Q: What does r2SCAN50 give for InAl3P3N in P3m1?
A: The calculated bandgap is 2.4 eV.

Q: What does r2SCAN+rVV10 give for MoTlOCl4 in C2, #5?
A: The calculated bandgap is 0.8 eV.